Rb2Cu2TiS4 [P42/mcm], (001) surface, ending in half a plane of Rb over 2 S, from the bulk band edges by HSE06 hybrid DFT (remark: The ionisation energy lies outside the usual range, so it may be wrong) → ionisation energy 2.28 eV
Ga2NiSe4(0001) surface [P-3m1], Se termination above Ga, from the bulk band edges by HSE06 hybrid DFT → ionisation energy 5.25 eV
K2NiO2(101) surface [I4/mmm], K termination above O, from the bulk band edges by HSE06 hybrid DFT → ionisation energy 4.20 eV
YSc3(BO3)4 [R32], (01-12) surface, ending in half a plane of O over ScBO (out of YScB2O2), half a plane of O and O, from the bulk band edges by HSE06 hybrid DFT → ionisation energy 7.78 eV
BrLi6O5P(211) surface [F-43m], Br (out of O2PBr) termination above Li, O and 2 Li, from the bulk band edges by HSE06 hybrid DFT → ionisation energy 7.88 eV
CuC2NH2Br(1-10) surface [P-1], H termination above H, from the bulk band edges by r2SCAN+rVV10 → ionisation energy 4.71 eV
AgBiS4Zr(011) surface [Imma], half a plane of Bi termination above Ag, from the bulk band edges by r2SCAN meta-GGA → ionisation energy 5.08 eV
SrCrF4 [I4/mcm], (100) surface, ending in 2 F over SrCr, from the bulk band edges by HSE06 hybrid DFT → ionisation energy 6.31 eV
SrRhTeO6 [P312], (10-11) surface, ending in O over O and Te, from the bulk band edges by HSE06 hybrid DFT → ionisation energy 7.15 eV
Cd2SiO4 [Fddd], (111) surface, ending in Cd over O, from the bulk band edges by HSE06 hybrid DFT → ionisation energy 6.28 eV
Br3CsCu(011) surface [C222_1], half a plane of Br termination above CuBr, from the bulk band edges by r2SCAN+rVV10 → ionisation energy 6.31 eV
F5N2Sb(001) surface [Immm], 2 F termination above SbN2F, from the bulk band edges by r2SCAN+rVV10 → ionisation energy 10.77 eV
ordered Mg0.5Cd0.5O(10-14) surface [R-3m], O termination above MgCd, from the bulk band edges by r2SCAN meta-GGA → ionisation energy 5.17 eV
CsLaP4O12 [P21], (10-2) surface, ending in half a plane of O over O, from the bulk band edges by HSE06 hybrid DFT → ionisation energy 9.47 eV
podlesnoite (BaC2Ca2F2O6), (110) surface, half a plane of Ba termination above 2 O, from the bulk band edges by HSE06 hybrid DFT → ionisation energy 6.31 eV
C16H26Cu2N4O12(001) surface [P-1], H termination above H, H, C, O, HO (out of H2O) and C2H, from the bulk band edges by HSE06 hybrid DFT → ionisation energy 7.04 eV